DFT results

r²SCAN predicts that strontium orthogermanate [I4/mmm] has a root-mean-square displacement of Sr along one axis at 0 K of 0.037 Å, a root-mean-square displacement of Ge along one axis at 0 K of 0.032 Å and a root-mean-square displacement of O along one axis at 0 K of 0.056 Å.